Computed values

r2SCAN with HSE06 band edges run on silicon(001) covered by TiZn3 (remark: this method failed its lab check) finished: electron barrier = 0.15 eV, hole barrier = 0.97 eV
HSE06 + spin-orbit coupling run on germanium/In0.25Ga0.75As interface, strained to Ge (110) finished: hole barrier from the first layer into the second = 0.430 eV, computed first layer's gap = 0.716 eV, computed second layer's gap = 0.977 eV